First-principles data

1. CoPt (I41/amd): r²SCAN mean Bader charge (Co) 0.54 e, mean Bader charge (Pt) -0.54 e
2. Na2ThBr6 (Pnnm): r2SCAN+rVV10 mean Bader charge (Na) 0.88 e, mean Bader charge (Th) 2.47 e, mean Bader charge (Br) -0.70 e
3. monoclinic Na<sub>3</sub>Cd<sub>2</sub>FeO<sub>6</sub> (C2/m): r2SCAN+U mean Bader charge (Na) 0.87 e, mean Bader charge (Cd) 1.25 e, mean Bader charge (Fe) 1.99 e, mean Bader charge (O) -1.18 e
4. monoclinic Au<sub>8</sub>Sn<sub>2</sub>Ge (C2/m): r²SCAN mean Bader charge (Au) -0.28 e, mean Bader charge (Sn) 0.85 e, mean Bader charge (Ge) 0.57 e
5. monoclinic NaCaZnScSi<sub>4</sub>O<sub>12</sub> (C2): r²SCAN mean Bader charge (Na) 0.89 e, mean Bader charge (Ca) 1.64 e, mean Bader charge (Zn) 1.42 e, mean Bader charge (Sc) 2.16 e, mean Bader charge (Si) 3.32 e, mean Bader charge (O) -1.62 e
6. monoclinic AsP (C2/m): r2SCAN+rVV10 mean Bader charge (As) 0.15 e, mean Bader charge (P) -0.15 e
7. tetragonal SrAu<sub>3</sub>Si (I4mm): r²SCAN mean Bader charge (Sr) 1.49 e, mean Bader charge (Au) -0.78 e, mean Bader charge (Si) 0.85 e
8. Ti₂Co₅ZnB₂ (P4/mbm, No. 127): r²SCAN mean Bader charge (Ti) 1.52 e, mean Bader charge (Co) -0.40 e, mean Bader charge (Zn) 0.03 e, mean Bader charge (B) -0.54 e
9. monoclinic VRh<sub>4</sub>Pt<sub>2</sub> (C2/m): r²SCAN mean Bader charge (V) 1.37 e, mean Bader charge (Rh) -0.07 e, mean Bader charge (Pt) -0.54 e
10. orthorhombic Ni<sub>5</sub>CuGe<sub>2</sub> (Pbam): r²SCAN mean Bader charge (Ni) -0.08 e, mean Bader charge (Cu) 0.04 e, mean Bader charge (Ge) 0.18 e
11. monoclinic Ti<sub>8</sub>GeBi<sub>2</sub> (C2/m): r²SCAN mean Bader charge (Ti) 0.55 e, mean Bader charge (Ge) -1.61 e, mean Bader charge (Bi) -1.38 e
12. trigonal CaMnSnBr<sub>6</sub> (P-31c): r2SCAN+U+rVV10 mean Bader charge (Ca) 1.56 e, mean Bader charge (Mn) 1.36 e, mean Bader charge (Sn) 1.25 e, mean Bader charge (Br) -0.70 e
13. monoclinic NaTl(SeO<sub>4</sub>)<sub>2</sub> (C2/m): r²SCAN mean Bader charge (Na) 0.91 e, mean Bader charge (Tl) 1.81 e, mean Bader charge (Se) 2.97 e, mean Bader charge (O) -1.08 e
14. orthorhombic Ba<sub>3</sub>Ga<sub>2</sub>SnGe (Imm2): r²SCAN mean Bader charge (Ba) 1.18 e, mean Bader charge (Ga) -0.50 e, mean Bader charge (Sn) -1.23 e, mean Bader charge (Ge) -1.33 e
15. Cs2PtH6 (Fm-3m): r²SCAN mean Bader charge (Cs) 0.83 e, mean Bader charge (Pt) 0.11 e, mean Bader charge (H) -0.30 e
16. monoclinic AgCuPuO<sub>5</sub> (C2/c): r2SCAN+U mean Bader charge (Ag) 0.81 e, mean Bader charge (Cu) 1.24 e, mean Bader charge (Pu) 2.76 e, mean Bader charge (O) -0.96 e
17. CsCeSeS (P-6m2): r2SCAN+rVV10 mean Bader charge (Cs) 0.78 e, mean Bader charge (Ce) 1.85 e, mean Bader charge (Se) -1.28 e, mean Bader charge (S) -1.35 e
18. orthorhombic Y<sub>7</sub>Rh<sub>2</sub>S<sub>2</sub> (Imm2): r²SCAN mean Bader charge (Y) 1.30 e, mean Bader charge (Rh) -2.90 e, mean Bader charge (S) -1.66 e
19. orthorhombic La<sub>5</sub>RhAu<sub>2</sub> (Pbam): r²SCAN mean Bader charge (La) 1.13 e, mean Bader charge (Rh) -1.84 e, mean Bader charge (Au) -1.90 e
20. tetragonal La<sub>2</sub>Au<sub>4</sub>AlGe<sub>3</sub> (P-4m2): r²SCAN mean Bader charge (La) 1.63 e, mean Bader charge (Au) -1.24 e, mean Bader charge (Al) 1.63 e, mean Bader charge (Ge) 0.02 e
21. orthorhombic Sr<sub>2</sub>Au<sub>5</sub>Ga<sub>4</sub> (Fmmm): r²SCAN mean Bader charge (Sr) 1.47 e, mean Bader charge (Au) -0.88 e, mean Bader charge (Ga) 0.36 e
22. monoclinic RhO(PO<sub>4</sub>) (C2/c): r²SCAN mean Bader charge (Rh) 1.94 e, mean Bader charge (P) 3.87 e, mean Bader charge (O) -1.16 e
23. tetragonal yttrium oxyfluoride: r²SCAN mean Bader charge (Y) 2.28 e, mean Bader charge (O) -1.42 e, mean Bader charge (F) -0.86 e
24. orthorhombic ErIrGa (Pnma): r²SCAN mean Bader charge (Er) 1.62 e, mean Bader charge (Ir) -1.80 e, mean Bader charge (Ga) 0.18 e
25. orthorhombic BaCa<sub>4</sub>Pd<sub>2</sub> (Ima2): r²SCAN mean Bader charge (Ba) 0.85 e, mean Bader charge (Ca) 0.96 e, mean Bader charge (Pd) -2.35 e
26. orthorhombic Mn<sub>5</sub>Co<sub>6</sub>Si (Immm): r²SCAN mean Bader charge (Mn) 0.51 e, mean Bader charge (Co) -0.45 e, mean Bader charge (Si) 0.14 e
27. Cs2K3AuP2 (P63/mmc): r2SCAN+rVV10 mean Bader charge (Cs) 0.64 e, mean Bader charge (K) 0.74 e, mean Bader charge (Au) -0.77 e, mean Bader charge (P) -1.37 e
28. monoclinic Ca<sub>4</sub>FeGa<sub>3</sub>O<sub>10</sub> (P2<sub>1</sub>/c): r2SCAN+U mean Bader charge (Ca) 1.59 e, mean Bader charge (Fe) 1.90 e, mean Bader charge (Ga) 1.91 e, mean Bader charge (O) -1.40 e
29. monoclinic HfZr<sub>2</sub>Pd<sub>4</sub>Sb<sub>4</sub> (Pm): r²SCAN mean Bader charge (Hf) 1.68 e, mean Bader charge (Zr) 1.52 e, mean Bader charge (Pd) -0.68 e, mean Bader charge (Sb) -0.50 e
30. orthorhombic CuScSnTe<sub>3</sub> (Cmcm): r2SCAN+rVV10 mean Bader charge (Cu) 0.13 e, mean Bader charge (Sc) 1.66 e, mean Bader charge (Sn) 0.82 e, mean Bader charge (Te) -0.87 e
31. monoclinic Na<sub>4</sub>Mn<sub>2</sub>(P<sub>2</sub>O<sub>7</sub>)F<sub>6</sub> (P2/c): r2SCAN+U mean Bader charge (Na) 0.91 e, mean Bader charge (Mn) 2.00 e, mean Bader charge (P) 3.86 e, mean Bader charge (O) -1.54 e, mean Bader charge (F) -0.76 e
32. tetragonal Sc<sub>4</sub>HfAg<sub>3</sub> (P4/mmm): r²SCAN mean Bader charge (Sc) 1.42 e, mean Bader charge (Hf) -1.16 e, mean Bader charge (Ag) -1.50 e